Calculations on ruthenium diboride in #59 with r²SCAN+rVV10 yield a net magnetization of 0.0 μB/atom.
Calculations on ScGa15N16 in #156 with r²SCANh yield a net magnetization of 0.0 μB/atom.
Calculations on LaOs2B2 in #70 with r²SCAN+rVV10 yield a net magnetization of 0.0 μB/atom.